SrFeO₂Cl (No. 12) by r2SCAN+U → magnetization M 0.00 μ_B/atom